Calculated properties

Within TASK, a Ga vacancy near the interface of Al2O3 on GaN(0001) (in GaN, 6.1 Å from interface 1 (GaN (0001), Ga face, against Al₂O₃), 4 N neighbours) (remark: one site in one model; the defect moves or rebonds away from this site; not converged with the cell's size; the same calculation in HSE06 missed its lab check) is found to have an energy of the +3/+2 transition level relative to the valence-band edge of GaN of 0.28 eV and an energy of the +2/0 transition level relative to the valence-band edge of GaN of 0.16 eV.

Within DD-PBE0 on HSE06 geometries, a Ge atom occupying an Al lattice site next to a H interstitial defect (Ge_Al–Hᵢ) in sapphire (aluminum(III) oxide) (charge +1, spin 1/2, about C1 symmetry, nucleus: O with 3 Al at 1.87 to 1.94 Å and 1 Ge at 2.14 Å, 2.14 Å from the atom with the most spin) (remark: this charge is never the stable one) is found to have a ¹⁷O A_iso of -79.1 MHz, an A_dip(¹⁷O) (A∥ = A_iso + 2A_dip) of -13.7 MHz, a CQ(¹⁷O) of 2.33 MHz and a Voronoi atomic spin population ρ of 0.084 electrons.

Within r2SCAN, a Cr atom occupying a Hf lattice site (Cr_Hf) in ordered Hf₀.₅Zr₀.₅O₂ (Pc) (ordered alloy, ground-state structure in each charge state) (remark: not checked against measurements) is found to have an Ω_rel at q = 0 of -2.7 Å3.

nonpolar layered hexagonal AlN in which the layers are held flat and scandium substitutes for 50% of all cations while occupying only alternate basal layers (no applied stress or strain, modeled with an Al₂₄Sc₂₄N₄₈ cell) was studied in PBEsol, where its lattice constant a equals 3.516 Å and its cell length c equals 4.332 Å.

Within rev-vdW-DF2, *HCOOH → *CHOH + *O over Mo(110) (remark: this method missed its lab check) is found to have an activation energy (Ea) relative to the adsorbed reactant state of 0.38 eV and an ETS relative to the gas-phase reactant of -1.31 eV.

Within B2GP-PLYP-D3(BJ)//ωB97X-D3(BJ), the dissociative (e,2e) reaction of gas-phase C₂H₅ leading to atomic H and rearranged CH₃CH⁺ (parent molecule: ethyl radical) (remark: not checked against measurements) is found to have a 0 K thermochemical threshold energy of 11.80 eV.

Within transition-state theory on optB88-vdW//r²SCAN+rVV10, the reaction [C6H15O3Si]* + Ru(PhEt)(Et-chd) → [C6H15O3Si]Ru(PhEt)* + Et-chd (Ru(PhEt)(Et-chd) = (1-ethyl-1,4-cyclohexadiene)(ethylbenzene)ruthenium) at a full inhibitor layer of trimethoxy(propyl)silane (bound by Si(nPr)(OMe)3 → SiC6H15O3* + ½ H2; 1.9 per nm²) on bare Ru(0001) slab (1.57 nm² supercell, gas pressure 10 Pa) (remark: not checked against measurements; a spectator ligand has slipped on or left its metal; from a constrained structure, not a true saddle; the products lie above the transition state; with estimated vibrations) is found to have a log10(r_net / s⁻¹) per site at 150 °C, competing reactions neglected of -22.7, a log10(r_net / s⁻¹) per site at 250 °C, competing reactions neglected of -18.4 and a log10(r_net / s⁻¹) per site at 350 °C, competing reactions neglected of -15.4.

Within harmonic transition-state theory on RPBE//rev-vdW-DF2, the dissociation step BOC(CF₃)(CHC(CF₃)(O))(a) → hfac(a) + B(a) at the (211) face of Ir (hfac: hexafluoroacetylacetonate) is found to have a log10 of the forward rate constant in s⁻¹ at 200 °C of 2.4, a log10 of the forward rate constant in s⁻¹ at 300 °C of 4.3, a log10 of the forward rate constant in s⁻¹ at 400 °C of 5.6 and a log10 of the reverse rate coefficient in s⁻¹ per surface site at 300 °C, for unit coverages of the reacting species of 3.0.

Ni on In's site in bixbyite In2O3 (Ia-3) (in its lowest form at each charge) was studied in HSE06 (remark: not checked against measurements), where its hydrostatic strain-induced shift in formation energy for charge state q = +1 at ΔV/V = -1.5%, with EF at the valence band maximum equals -206 meV, its hydrostatic strain-induced shift in formation energy for charge state q = +1 at ΔV/V = +1.5%, with EF at the valence band maximum equals 194 meV, its ΔEf at -2% biaxial strain in the (001) plane, lowest-energy defect orientation, q = +1, EF = E_VBM equals -249 meV, its ΔEf at +2% biaxial strain in the (001) plane, lowest-energy defect orientation, q = +1, EF = E_VBM equals 293 meV, its E_form(ε = -1%) − E_form(ε = 0), uniaxial σ ∥ [110], q = +1, EF = EV, lowest-energy orientation equals -60 meV and its E_form(ε = +1%) − E_form(ε = 0), uniaxial σ ∥ [110], q = +1, EF = EV, lowest-energy orientation equals 28 meV.

SiH adsorbed on Si-terminated tetragonal WSi₂(112) (periodic surface cell of 1.24 square nanometres) was studied in RPBE//rev-vdW-DF2 (remark: not checked against measurements; the surface itself rearranges), where its E_f per adsorbate at 2.4 nm⁻² (average, referenced to SiH₄(g) and H₂(g)) equals -0.05 eV, its E_f per adsorbate at 4.8 nm⁻² (average, referenced to SiH₄(g) and H₂(g)) equals 0.00 eV, its E_f per adsorbate at 10.5 nm⁻² (average, referenced to SiH₄(g) and H₂(g)) equals 0.07 eV and its E_f per adsorbate at 12.1 nm⁻² (average, referenced to SiH₄(g) and H₂(g)) equals 0.14 eV.

Within PBEsol on r²SCAN+rVV10 geometries, a free-standing (101) film of 3 cation layers cut from tetragonal (P42/nmc) ZrO2 (indexed on a 3.6 × 3.6 × 5.2 Å cell, with 4 H2O taken up on each face per 45 Å² cell) (remark: not checked against measurements) is found to have a formation energy relative to monoclinic P21/c bulk and gas-phase H₂O at 0 K of -84.5 meV per cation and a ΔE_bulk of the parent phase relative to the m-phase (P21/c) of 78.7 meV per cation.

Within DD-r²SCAN, interstitial Mn in diamond cubic Si (Fd-3m) (net spin 4 μB at charge +1 and 3 μB at charge 0) (remark: from an extrapolated curve; such barriers missed their lab check, and real ones can be far lower) is found to have a classical e⁻ capture barrier (CCD curve crossing, q_initial = +1) of 0.23 eV and a classical hole capture barrier at charge 0 from the configuration coordinate diagram of 2.01 eV.

Within PBE0-D3(BJ), the gas-phase reaction Mo(NtBu)2Et2 → Mo(NtBu)2Et + Et is found to have a bond dissociation energy at 298 K (as an enthalpy) of 255.5 kJ/mol and a ΔS_rxn at 298 K and 1 bar of 194 J/(mol K).

Within r2SCAN, an In atom (bonded to 5 O; 3.80 Å from the defect) at an O vacancy holding one H (charge +1; as H on metal; the missing O was bonded to 2 In and 1 Ga; nearest metals Ga at 1.8 Å, In at 2.3 Å, In at 2.4 Å, Ga at 3.3 Å and In at 3.4 Å) in amorphous InGaZnO4 of low density (5.24 g/cm³) (remark: not checked against measurements; a learned potential made the glass; without the cell's charged background, about 0.2 eV higher per unit of positive charge; with the core hole its sign may differ) is found to have an In 1s XPS binding energy shift (initial-state approximation) referenced to the mean of all In sites in the defect-free film of 0.13 eV and a defect-induced initial-state shift in the In 1s binding energy of the same atom of -0.21 eV.

a rutile (110) TiO₂/SiO₂ SL (2 and 2 cation planes in turn, stress-free, space group Pma2, the ideal rutile cell's axes a ≤ b) was studied in PBEsol (remark: not checked against measurements; functionals disagree on whether it's polar; undoped rutile TiO2 comes out much too soft), where its mean polar off-centring of titanium along the a axis equals 0.000 Å, its average Ti polar off-centering along b equals 0.000 Å and its mean Ti polar displacement ⟨uc⟩ equals 0.035 Å.

Within transition-state theory on HSE06-D3(BJ) on r²SCAN+rVV10 geometries, one Ne atom on free-standing monolayer 1T-HfS2 with one S vacancy in the upper face (remark: not checked against measurements; rough, by a factor of ten or more; no tunnelling) is found to have a log10 k (through-sheet barrier-crossing rate k in s⁻¹ per opening, from gas at 1 bar, 25 °C) of -56.0 and a log10 k (through-sheet barrier-crossing rate k in s⁻¹ per opening, from gas at 1 bar, 400 °C) of -21.4.